DFT results

formula; space group; case; method; result
Cr2Ti; Fd-3m; Cd dopant on a Cr site, site fraction 1/16; r²SCAN; "a 6.877 angstrom; mean dopant-site bond length (CN = 6) 2.574 angstrom; volume change per atom 2.981 %"
Zn2NbTi9; P4/mmm; Mg dopant on a Ti site (site 2 of 4), site fraction 1/18; r²SCAN; "a 4.024 angstrom; lattice parameter c 12.37 angstrom; mean dopant-site bond length (CN = 12) 2.858 angstrom; volume change per atom 0.664 %"
VTiO4; Pmc2_1; Fe dopant on a vanadium site, site fraction 1/4; HSE; "a 3.770 angstrom; lattice parameter b 8.674 angstrom; lattice parameter c 5.944 angstrom; mean dopant-site bond length (CN = 5) 1.928 angstrom; volume change per atom 1.853 %"
rhombohedral NbLiO3; R3c; Cu dopant on a Li site, x_Cu = 12.5%; HSE; "a 5.150 angstrom; lattice parameter c 13.88 angstrom; mean dopant-site bond length (CN = 6) 2.393 angstrom; volume change per atom 0.952 %"
Rh2CaGe2; I4/mmm; Hf dopant on a Ca site, site fraction 1/5; r²SCAN; "a 4.115 angstrom; lattice parameter c 10.29 angstrom; mean dopant-site bond length (CN = 16) 3.216 angstrom; volume change per atom -2.368 %"
Zn4CdSe3Te2; C2; -; HSE; "a 4.199 angstrom; lattice parameter b 4.218 angstrom; lattice parameter c 29.91 angstrom; mass per unit volume 5.428 g cm⁻³; average nearest-neighbor distance ⟨d_NN⟩ 2.543 angstrom; Cd–neighbour distance averaged over the 4 closest atoms 2.722 angstrom"
Lu2Sr2CP2; P-6m2; (0001) biaxial strain ε_∥ = -0.75%, ordered-cell indexing; GGA-PBEsol; "a 4.024 angstrom; lattice parameter c 12.46 angstrom"
AgIn; P6/mmm; -; r²SCAN; "a 5.764 angstrom; lattice parameter c 4.772 angstrom"